OFR2 predicts that the (001) surface of MoNi3 (space group Pmmn) (13.2 Å film) has a vacuum work function of 4.45 eV. rev-vdW-DF2 predicts that germanium diiodide (GeI2) (space group P6_3mc) has a hole effective mass (harmonic mean over directions) of 1.444 m0. r2SCAN gives neutral nitrogen on the indium site (NIn) (site 1 of 6) in In6NP5 (space group P3m1) (supercell size: 36 atoms, reference: pure elements) a formation enthalpy of 4.51 eV. r2SCAN gives ordered Al2Te0.5S1.5Se (space group Cm) a volume of 26.8 Å3/atom.